Relaxed structures from a DFT study of a Ge dangling bond (backed by three Ge) near the interface of GeO2 on Ge(001)

They can include metastable forms and reference structures, such as a clean host or a free molecule. Learned potentials proposed many of the starting structures, and made any amorphous part.

A reaction's end (Ge124H8NO63, net moment 1 μB), relaxed in r2SCAN under constraints:
196
Lattice="11.3532 0 0 0 11.3532 0 0.4811 -0.3806 28.5721" pbc="T T T"
O 5.044 4.788 0.111
H 4.346 9.283 0.07
O 5.768 0.596 0.574
O 3.16 2.841 0.819
O 8.573 8.243 0.79
H 11.144 5.437 1.026
Ge 7.191 1.385 1.319
Ge 2.023 7.456 1.33
Ge 9.746 9.501 1.303
Ge 1.975 1.662 1.447
Ge 4.283 4.032 1.521
Ge 3.868 9.181 1.5
Ge 10.187 4.37 1.552
Ge 7.46 7.126 1.677
Ge 0.189 8.437 2.667
Ge 3.065 11.198 2.712
Ge 8.6 11.213 2.652
Ge 0.194 2.764 2.769
Ge 5.915 2.804 2.849
Ge 2.958 5.648 2.758
Ge 5.745 8.372 2.868
Ge 8.755 5.616 3.043
Ge 10.082 1.279 4.093
Ge 4.5 1.268 4.174
Ge 1.57 4.212 4.204
Ge 1.534 9.908 4.157
Ge 7.2 9.876 4.181
Ge 7.273 4.185 4.325
Ge 4.414 6.921 4.285
Ge 10.23 7.072 4.277
Ge 3.042 2.744 5.546
Ge 0.131 -0.071 5.601
Ge 8.73 2.712 5.606
Ge 2.982 8.445 5.576
Ge 8.697 8.481 5.582
Ge 0.227 5.611 5.689
Ge 5.835 5.566 5.723
Ge 5.874 11.274 5.67
Ge 1.594 1.356 6.98
Ge 10.131 4.163 7.033
Ge 7.297 7.046 7.021
Ge 4.423 9.838 7.023
Ge 7.315 1.329 7.061
Ge 4.423 4.121 7.076
Ge 1.64 7.032 7.074
Ge 10.094 9.868 7.053
Ge 3.007 -0.07 8.404
Ge 0.216 2.766 8.446
Ge 8.707 5.608 8.418
Ge 0.184 8.437 8.449
Ge 5.871 8.443 8.449
Ge 8.709 -0.074 8.498
Ge 5.88 2.73 8.465
Ge 3.041 5.593 8.482
Ge 7.303 4.192 9.836
Ge 1.62 9.861 9.844
Ge 4.432 1.317 9.851
Ge 10.167 1.346 9.88
Ge 1.618 4.176 9.898
Ge 4.483 7.011 9.885
Ge 10.122 7.008 9.861
Ge 7.274 9.858 9.899
Ge 8.747 2.809 11.245
Ge 0.237 -0.085 11.284
Ge 5.809 -0.097 11.294
Ge 3.061 2.747 11.296
Ge 5.895 5.57 11.284
Ge 11.538 5.602 11.287
Ge 8.72 8.434 11.29
Ge 3.059 8.467 11.266
Ge 7.254 1.408 12.575
Ge 1.632 7.041 12.649
Ge 1.685 1.287 12.721
Ge 4.478 4.171 12.729
Ge 10.152 4.18 12.737
Ge 7.294 7 12.686
Ge 10.169 9.861 12.697
Ge 4.421 9.855 12.788
Ge 8.666 0.006 13.934
Ge 0.268 2.71 14.08
Ge 5.923 2.742 14.138
Ge 3.037 5.631 14.07
Ge 8.716 5.629 14.126
Ge 5.831 8.352 14.118
Ge 0.301 8.469 14.133
Ge 3.024 -0.101 14.3
Ge 7.323 9.862 15.317
Ge 10.125 1.298 15.417
Ge 1.692 4.149 15.467
Ge 10.249 6.975 15.496
Ge 4.601 1.287 15.644
Ge 7.323 4.204 15.56
Ge 4.297 7.063 15.62
Ge 1.659 9.744 15.825
Ge 9.269 8.968 16.472
Ge 10.969 10.797 16.75
Ge 9.061 3.01 16.804
Ge 5.665 5.476 16.84
Ge 3.406 3.05 16.87
Ge 11.46 5.349 16.857
Ge 5.91 10.961 16.943
O 10.206 4.211 17.389
Ge 2.722 8.05 17.429
O 4.518 4.287 17.537
H 0.721 5.851 18.145
O 6.466 6.403 18.153
H 7.679 0.794 18.252
O 2.639 2.332 18.299
O 8.546 8.811 18.266
Ge 4.48 9.511 18.315
N 7.016 0.03 18.371
O 10.62 0.085 18.398
O 8.583 2.33 18.383
H 8.017 9.637 18.427
O 2.18 7.293 19.111
H 6.509 0.191 19.238
O 3.907 10.961 19.195
O 6.642 3.887 19.542
O 10.675 7.392 19.606
O 5.539 8.719 19.554
Ge 6.276 7.151 19.723
O 0.977 9.706 19.681
Ge 8.206 3.142 19.877
Ge 9.213 8.274 19.903
Ge 2.522 2.829 19.962
Ge 10.963 10.757 19.96
O 0.897 3.429 20.129
Ge 0.95 8 20.096
O 3.682 4.093 20.308
O 9.485 4.216 20.384
O 7.869 7.378 20.494
O 9.604 9.814 20.624
Ge 5.359 4.352 20.669
Ge 3.917 0.134 20.843
O 5.481 6.085 20.869
O 11.372 0.698 21.011
O 2.784 1.447 21.001
O 7.978 1.929 21.119
O 5.552 0.678 21.215
Ge 10.99 3.907 21.235
O 11.503 5.431 21.843
O 1.083 7.96 21.839
O 3.489 10.137 21.851
Ge 6.496 1.885 22.061
O 5.771 3.483 22.138
O 10.713 2.826 22.576
O 5.632 8.315 22.61
Ge 11.149 1.137 22.684
Ge 0.394 6.76 22.914
Ge 4.388 9.448 23.172
O 9.91 0.118 23.312
O 10.214 7.379 23.521
O 3.344 2.77 23.558
O 1.195 0.959 23.718
O 6.92 1.492 23.69
O 7.569 6.281 23.817
H 3.855 3.508 23.912
Ge 6.02 7.114 23.854
O 4.557 6.116 24.051
O 1.568 6.341 24.141
O 5.001 10.809 24.078
O 3.196 8.641 24.158
Ge 6.52 0.081 24.629
Ge 2.065 2.2 24.593
Ge 9.118 6.615 24.671
Ge 3.122 6.976 24.677
O 7.878 10.328 24.655
O 1.004 3.546 24.913
Ge 9.474 -0.305 24.958
O 10.028 5.187 25.114
O 5.975 8.225 25.221
O 10.489 9.735 25.493
H 9.449 0.871 25.911
O 2.792 1.48 26.008
Ge 11.248 4.294 26.016
O 8.686 7.6 26.06
O 6.358 0.681 26.265
O 3.085 6.79 26.412
O 1.672 10.167 26.497
Ge 7.049 8.018 26.573
O 10.397 2.988 26.828
Ge 11.486 9.437 26.883
O 11.754 7.719 26.968
Ge 2.631 0.133 27.091
O 0.859 5.107 27.236
O 6.355 6.617 27.338
Ge 1.699 6.645 27.506
O 6.906 9.483 27.512
O 4.175 10.751 27.47
Ge 5.912 10.953 27.556
O 8.159 4.403 27.65
Ge 9.358 3.24 28.234
O 10.732 9.951 28.381
O 1.769 0.655 28.519
O 8.568 1.683 28.515
Ge 6.96 5.413 28.468

A reaction's end (Ge124H8NO63, net moment 1 μB), relaxed in HSE06:
196
Lattice="11.3532 0 0 0 11.3532 0 0.4811 -0.3806 28.5721" pbc="T T T"
H 4.292 9.349 0.077
O 5 4.837 0.157
O 5.805 0.525 0.553
O 8.59 8.236 0.812
O 3.153 2.818 0.87
H 11.167 5.414 1.036
Ge 7.195 1.336 1.321
Ge 2.02 7.429 1.29
Ge 9.771 9.472 1.344
Ge 1.975 1.639 1.491
Ge 4.271 4.021 1.545
Ge 10.19 4.354 1.543
Ge 3.846 9.176 1.514
Ge 7.457 7.117 1.657
Ge 0.19 8.382 2.682
Ge 8.593 11.179 2.673
Ge 0.172 2.74 2.78
Ge 5.904 2.763 2.842
Ge 2.929 5.631 2.763
Ge 3.044 11.171 2.76
Ge 5.732 8.35 2.863
Ge 8.736 5.589 3.031
Ge 10.061 1.253 4.107
Ge 4.487 1.247 4.194
Ge 1.542 4.192 4.215
Ge 7.179 9.849 4.192
Ge 1.511 9.862 4.178
Ge 7.254 4.154 4.318
Ge 4.388 6.905 4.284
Ge 10.208 7.033 4.288
Ge 3.014 2.721 5.555
Ge 8.701 2.682 5.614
Ge 2.957 8.413 5.598
Ge 8.669 8.448 5.59
Ge 0.1 11.245 5.61
Ge 5.805 5.534 5.713
Ge 0.193 5.575 5.71
Ge 5.852 11.244 5.687
Ge 1.56 1.324 6.983
Ge 10.09 4.127 7.049
Ge 7.258 7.013 7.022
Ge 4.393 9.811 7.037
Ge 7.283 1.306 7.079
Ge 4.39 4.099 7.082
Ge 1.602 7 7.094
Ge 10.059 9.84 7.066
Ge 2.968 -0.1 8.412
Ge 8.657 5.574 8.425
Ge 8.672 -0.103 8.515
Ge 0.17 2.721 8.454
Ge 5.842 2.71 8.48
Ge 3.005 5.56 8.5
Ge 5.83 8.405 8.457
Ge 11.494 8.408 8.468
Ge 4.386 1.293 9.856
Ge 10.117 1.319 9.907
Ge 1.565 4.136 9.899
Ge 7.251 4.177 9.862
Ge 4.436 6.985 9.907
Ge 10.064 6.973 9.868
Ge 1.582 9.834 9.857
Ge 7.234 9.817 9.902
Ge 5.773 -0.126 11.281
Ge 11.538 -0.13 11.299
Ge 3 2.714 11.301
Ge 8.698 2.798 11.269
Ge 5.837 5.551 11.322
Ge 11.482 5.563 11.286
Ge 3.004 8.432 11.291
Ge 8.657 8.384 11.307
Ge 7.199 1.38 12.572
Ge 1.611 1.269 12.728
Ge 4.39 4.149 12.739
Ge 1.554 7.004 12.662
Ge 7.239 6.971 12.747
Ge 10.122 9.791 12.699
Ge 10.097 4.179 12.768
Ge 4.391 9.836 12.778
Ge 8.628 -0.044 13.889
Ge 5.825 2.703 14.113
Ge 11.565 2.707 14.102
Ge 2.933 5.598 14.099
Ge 8.685 5.624 14.199
Ge 5.793 8.383 14.169
Ge 11.546 8.365 14.171
Ge 2.988 -0.121 14.26
Ge 10.074 1.235 15.362
Ge 7.343 9.878 15.352
Ge 1.585 4.144 15.546
Ge 7.236 4.135 15.512
Ge 4.513 1.263 15.644
Ge 4.268 7.024 15.593
Ge 10.134 6.996 15.681
Ge 1.578 9.768 15.7
Ge 8.882 2.823 16.743
Ge 9.188 9.038 16.694
Ge 10.967 10.801 16.734
Ge 5.625 5.426 16.806
Ge 6.039 -0.187 16.925
Ge 3.32 3.024 16.899
Ge 11.275 5.243 16.973
O 9.998 4.063 17.268
Ge 2.931 8.362 17.259
O 4.496 4.228 17.471
O 6.412 6.393 18.07
O 8.391 2.069 18.281
O 8.422 9.238 18.287
O 11.063 0.192 18.362
O 2.58 2.431 18.399
H 0.439 5.497 18.371
O 1.973 7.307 18.389
Ge 4.711 9.697 18.39
O 10.558 7.723 19.166
O 4.022 11.043 19.318
O 6.784 3.885 19.536
O 1.403 9.623 19.514
Ge 6.463 7.148 19.636
Ge 0.872 7.946 19.628
O 5.577 8.669 19.569
Ge 8.257 2.953 19.772
Ge 9.116 8.706 19.814
Ge 11.488 10.772 19.858
Ge 2.685 2.995 20.04
O 9.695 3.855 20.128
O 3.88 4.248 20.21
O 8.095 7.311 20.23
O 1.177 3.733 20.468
O 10.233 9.853 20.617
Ge 5.539 4.42 20.659
H 7.906 10.848 20.665
O 5.722 6.134 20.868
H 6.843 9.61 20.908
Ge 4.027 0.233 20.953
O 0.647 0.616 20.991
N 7.82 9.878 20.951
O 3.125 1.699 21.11
O 8.007 1.852 21.11
Ge 10.997 3.79 21.281
O 1.129 7.457 21.296
O 5.667 0.602 21.442
H 8.125 9.841 21.92
O 3.493 10.29 21.977
Ge 6.572 1.932 22.113
O 5.871 3.522 22.118
O 10.879 5.271 22.148
O 10.749 2.555 22.475
Ge 11.505 0.995 22.618
O 5.649 8.443 22.591
Ge 11.721 6.684 22.667
O 10.376 -0.167 23.216
Ge 4.414 9.535 23.242
O 10.382 7.499 23.508
O 7.656 6.409 23.645
O 1.494 1.049 23.722
Ge 6.073 7.164 23.741
O 6.965 1.614 23.763
O 3.488 3.01 23.765
O 1.67 6.32 23.779
O 4.619 6.157 23.913
H 3.957 3.748 24.164
O 3.232 8.652 24.163
O 5.087 10.827 24.202
O 8.009 10.45 24.381
Ge 9.197 6.685 24.538
Ge 3.132 6.945 24.508
Ge 6.626 0.142 24.624
Ge 2.172 2.341 24.673
Ge 9.617 -0.26 24.792
O 0.956 3.567 24.895
O 9.984 5.223 25.085
O 6.029 8.202 25.156
H 9.566 1.066 25.524
O 10.359 9.815 25.695
Ge 11.188 4.322 25.977
O 8.706 7.595 25.958
O 2.808 1.646 26.14
O 3.03 6.628 26.223
O 6.563 0.616 26.297
O 1.632 10.352 26.408
Ge 7.083 7.963 26.508
O 10.359 3.013 26.799
O 0.53 7.818 26.886
Ge 11.539 9.517 26.913
Ge 2.676 0.204 27.092
O 0.758 5.168 27.205
O 6.399 6.56 27.265
Ge 1.719 6.638 27.41
O 4.224 10.786 27.363
O 6.89 9.403 27.471
Ge 5.96 10.902 27.529
O 8.1 4.313 27.702
Ge 9.357 3.206 28.234
Ge 6.943 5.397 28.455
O 10.891 9.918 28.487
O 1.834 0.589 28.566
O 8.63 1.635 28.567

A reaction's end (Ge124H8NO63, net moment 1 μB), relaxed in HSE06:
196
Lattice="11.3532 0 0 0 11.3532 0 0.4811 -0.3806 28.5721" pbc="T T T"
H 4.29 9.278 0.05
O 4.993 4.804 0.128
O 5.78 0.503 0.621
O 3.144 2.8 0.844
O 8.564 8.218 0.793
H 11.14 5.402 1.018
Ge 7.19 1.335 1.327
Ge 2.005 7.405 1.279
Ge 9.75 9.453 1.311
Ge 1.944 1.632 1.442
Ge 4.26 4.001 1.519
Ge 10.167 4.337 1.521
Ge 3.831 9.144 1.486
Ge 7.438 7.093 1.641
Ge 0.171 8.365 2.65
Ge 8.591 11.163 2.65
Ge 2.921 5.609 2.74
Ge 3.022 11.153 2.7
Ge 0.156 2.726 2.752
Ge 5.892 2.756 2.832
Ge 5.716 8.33 2.84
Ge 8.72 5.57 3.011
Ge 4.465 1.223 4.149
Ge 10.055 1.234 4.081
Ge 1.498 9.848 4.135
Ge 1.531 4.172 4.183
Ge 7.167 9.831 4.157
Ge 7.242 4.14 4.302
Ge 4.379 6.882 4.259
Ge 10.196 7.015 4.254
Ge 3.001 2.696 5.518
Ge 8.692 2.66 5.585
Ge 2.94 8.394 5.557
Ge 8.656 8.428 5.552
Ge 0.094 11.224 5.577
Ge 5.834 11.223 5.645
Ge 5.795 5.516 5.693
Ge 0.182 5.556 5.672
Ge 1.552 1.3 6.947
Ge 7.269 1.279 7.036
Ge 4.379 4.071 7.044
Ge 10.086 4.106 7.01
Ge 7.254 6.994 6.987
Ge 4.38 9.786 6.993
Ge 10.048 9.815 7.022
Ge 1.593 6.979 7.052
Ge 0.165 2.699 8.416
Ge 5.831 2.68 8.441
Ge 8.657 5.552 8.387
Ge 5.817 8.379 8.413
Ge 11.482 8.384 8.425
Ge 2.964 11.232 8.373
Ge 2.993 5.532 8.458
Ge 8.66 11.22 8.471
Ge 4.378 1.266 9.823
Ge 7.246 4.147 9.807
Ge 10.064 6.949 9.832
Ge 1.576 9.807 9.803
Ge 10.108 1.291 9.852
Ge 1.565 4.105 9.86
Ge 4.431 6.951 9.858
Ge 7.214 9.792 9.851
Ge 11.537 -0.151 11.247
Ge 8.687 2.764 11.219
Ge 11.495 5.539 11.248
Ge 3.003 8.407 11.239
Ge 5.763 11.196 11.248
Ge 3.001 2.689 11.281
Ge 5.83 5.505 11.274
Ge 8.635 8.357 11.254
Ge 7.186 1.357 12.527
Ge 1.585 6.966 12.616
Ge 10.104 9.776 12.616
Ge 1.613 1.229 12.69
Ge 4.406 4.114 12.724
Ge 10.099 4.137 12.698
Ge 7.216 6.934 12.683
Ge 4.377 9.803 12.735
Ge 8.631 -0.054 13.84
Ge 5.823 2.639 14.125
Ge 11.566 2.68 14.064
Ge 3.009 5.618 14.101
Ge 8.659 5.558 14.122
Ge 5.745 8.293 14.122
Ge 11.55 8.36 14.064
Ge 2.94 -0.19 14.243
Ge 7.322 9.795 15.204
Ge 10.066 1.231 15.333
Ge 1.619 4.13 15.462
Ge 7.244 4.099 15.498
Ge 10.151 6.936 15.511
Ge 4.456 1.195 15.638
Ge 4.169 7.144 15.679
Ge 1.606 9.614 15.655
Ge 9.184 8.941 16.505
Ge 10.956 10.72 16.636
Ge 6.167 -0.164 16.788
Ge 8.964 2.866 16.812
Ge 5.615 5.439 16.788
Ge 3.307 3.019 16.889
Ge 11.341 5.282 16.866
H 7.178 0.896 17.23
O 10.122 4.077 17.304
O 4.494 4.218 17.449
Ge 3.054 8.651 17.732
O 6.598 6.135 18.101
O 8.335 8.971 18.067
H 0.558 5.731 18.195
O 10.924 0.143 18.251
O 8.531 2.139 18.381
O 2.508 2.482 18.377
O 1.977 7.499 18.668
Ge 5.845 10.113 18.947
O 5.396 8.407 19.185
O 10.533 7.823 19.284
O 4.416 11.056 19.447
O 6.691 3.746 19.599
Ge 6.451 7.059 19.572
Ge 8.997 8.737 19.676
Ge 0.816 8.11 19.831
O 1.201 9.83 19.779
Ge 8.246 2.982 19.87
Ge 11.186 10.902 19.86
Ge 2.585 2.958 20.047
O 9.598 3.997 20.242
N 7.232 10.148 20.195
O 3.854 4.11 20.329
O 7.98 7.459 20.326
H 7.639 11.066 20.349
O 1.113 3.764 20.484
O 9.809 10.052 20.523
Ge 5.507 4.384 20.727
O 5.675 6.106 20.825
O 11.507 0.877 20.912
Ge 4.028 0.277 21.036
O 2.842 1.527 21.003
H 6.87 9.831 21.093
O 8 1.872 21.208
Ge 10.954 3.903 21.334
O 1.091 7.679 21.5
O 5.548 0.803 21.7
O 3.51 10.3 22.018
O 10.887 5.429 22.117
Ge 6.609 2.04 22.27
O 5.949 3.651 22.254
Ge 11.277 1.123 22.625
O 10.685 2.759 22.616
O 5.668 8.492 22.611
Ge 11.718 6.774 22.792
O 10.16 -0.04 23.23
Ge 4.423 9.562 23.297
O 3.409 2.914 23.631
O 10.386 7.556 23.649
O 1.332 1.038 23.653
O 7.665 6.434 23.694
Ge 6.088 7.2 23.757
O 7.021 1.661 23.902
O 4.633 6.189 23.912
O 1.679 6.324 23.857
H 3.886 3.659 24.006
O 3.242 8.665 24.203
O 5.064 10.852 24.281
Ge 3.157 6.96 24.549
Ge 2.109 2.283 24.596
Ge 9.188 6.707 24.617
O 7.942 10.447 24.574
Ge 6.591 0.185 24.725
Ge 9.565 -0.258 24.864
O 0.984 3.57 24.912
O 9.991 5.231 25.109
O 6.01 8.22 25.181
O 10.414 9.782 25.613
H 9.578 1.019 25.678
O 2.806 1.553 26.019
Ge 11.195 4.309 25.983
O 8.681 7.596 26.042
O 3.058 6.643 26.265
O 6.463 0.679 26.389
O 1.651 10.273 26.431
Ge 7.048 7.983 26.545
O 10.352 3 26.79
O 0.502 7.77 26.897
Ge 11.526 9.472 26.889
Ge 2.642 0.186 27.069
O 0.78 5.134 27.213
O 6.353 6.575 27.287
Ge 1.719 6.616 27.419
O 6.854 9.424 27.504
O 4.172 10.79 27.464
Ge 5.909 10.913 27.591
O 8.091 4.319 27.666
Ge 9.331 3.197 28.211
Ge 6.925 5.384 28.436
O 10.843 9.901 28.442
O 1.765 0.666 28.497
O 8.59 1.632 28.546
